Ni3PdGeSi (P3m1), (11-20) face, 5.9 Å thick film; HSEsol; work function 4.87 eV
Y2La3, thin film exposing the (10-11) face, film thickness ~9 Å, {733}-oriented with respect to the parent cubic axes; DFT-PBEsol; density of states within about 0.2 eV of the Fermi level 1.739 states/eV per atom
IrNa2O4 (C2/m), (001) face, 5.2 Å thick film; vdW-DF-cx (remark: doubtful: it includes the strain energy of another functional's geometry); surface energy 0.57 J/m2
ordered Sn0.1Si0.4Ge0.5 (R3m), neutral Li interstitial (Li(i)), simulation box of 30 atoms; optB88-vdW (remark: doubtful); density of states within about 0.4 eV of the Fermi level 0.199 states/eV per atom
AgTi2 (I4/mmm); DFT-PBEsol; density of states within about 0.4 eV of the Fermi level 0.812 states/eV per atom
ordered Hf1.5Zr0.5BiAs (P3m1), (11-20) face, 7.8 Å thick film; DFT-PBEsol; work function 4.13 eV
InZn2AgTe4 (I-42m), substitutional Au on the Zn site (Au(Zn)), on 1 of 8 sublattice sites; DFT-PBEsol; substitution energy 1.10 eV
Al7Ag4 (C2/m); DFT-HSE06; density of states within about 0.4 eV of the Fermi level 0.266 states/eV per atom
Cu3Ni4Ti (I4/mmm), (100) face, 5.5 Å thick film; DFT-r2SCAN; mean distance to the nearest neighbour 2.429 Å; distance between the film's outermost nuclei 3.815 Å; shortest distance between two atoms 2.382 Å
In2Ge2O7 (I4_1/amd); SOGGA11; theoretical widest gap near the Fermi level 1.798 eV; theoretical gap between filled and empty levels 1.798 eV; vs experiment: In2Ge2O7 (C2/m): band gap 4.43 eV
SnAt2 (P6_3mc), 2D sheet, number of layers: 3; rVV10; electron affinity 4.26 eV
CuZrGe (P4/nmm), (001) face, 13.3 Å thick film; DFT-PBEsol; surface energy 2.06 J/m2
RhIr2La4 (C2/m), (110) face, 12.2 Å thick film; vdW-DF2 (remark: doubtful: it includes the strain energy of another functional's geometry); surface energy 1.07 J/m2
MoVSi (P-62m); BEEF-vdW (remark: doubtful: it includes the strain energy of another functional's geometry); formation energy -0.41 eV/atom
GaAuMg2Se4 (I-42m), (100) face, 8.9 Å thick film; DFT-PBEsol; theoretical smallest direct gap 1.314 eV
MoZrS2Te2 (Cm), 2D sheet, number of layers: 2; r²SCAN+rVV10; density of states within about 0.2 eV of the Fermi level 0.683 states/eV per atom
Al4Ni2PtIr (I4mm), (100) face, 4.1 Å thick film; DFT-PBEsol; theoretical band gap 0.00 eV
LaAs2 (P21/c), (001) surface, 10.2 Å film; DFT-r2SCAN; electron affinity 3.20 eV
ScYO4 (Cm), (010) face, 7.1 Å thick film; vdW-DF3-opt1; ionization energy 4.51 eV
MnBa2B2O6 (C2/m), (100) face, 12.5 Å thick film; HISS (remark: not the ground state); net magnetic moment 0.45 μB/atom
Nb4TiGe3 (I4/mcm); DFT-PBEsol (remark: without LO-TO splitting); highest zone-center phonon frequency 353 cm-1
GaAl4N2As3 (R3m), (11-20) surface, 7.3 Å film; vdW-DF3-opt2 (remark: doubtful: it includes the strain energy of another functional's geometry); surface energy 0.27 J/m2
PtLa3Te2, thin film exposing the (100) face, ≈9-Å-thick layer with the outermost Te substituted by S, indices in the ordered crystal's lattice basis; DFT-r2SCAN; work function 2.70 eV
CaVB4 (P6/mmm); DFT-PBEsol; bulk modulus 191 GPa
Ga2In4As3Sb3 (Pm); DFT-HSE06; density of states within about 0.4 eV of the Fermi level 0.039 states/eV per atom
Tl2CdGeS4 (I-42m), (100) surface, 11.5 Å film; MGGAC; ionization energy 6.43 eV
AuPd2Ca4 (R-3m), (10-11) face, 12.7 Å thick film; WC; work function 2.70 eV
Nb8TaTi2, thin film exposing the (001) face, ≈12-Å-thick layer with the outermost Nb substituted by Zr, indices in the ordered crystal's lattice basis; BEEF-vdW; density of states within about 0.2 eV of the Fermi level 1.466 states/eV per atom
Ga3RuSr2 (P6_3/mmc); DFT-HSE06; theoretical band gap 0.00 eV
Nb4Ta2Si5 (C2/c), neutral Si vacancy defect (Vac(Si)) (next to 5 Nb, 3 Si and 2 Ta), 44-site supercell, all Δμ = 0 relative to the elemental phases; MACE-MPA-0 (machine-learned potential); formation energy 2.15 eV
Cs3PS3 (R3m), neutral P-on-S antisite, 28-atom cell, from the pure elements; DFT-PBEsol; formation energy 2.24 eV
BiSn2Ga2 (P4/mbm), (100) face, 8.5 Å thick film; DFT-PBEsol (remark: doubtful); density of states within about 0.2 eV of the Fermi level 0.417 states/eV per atom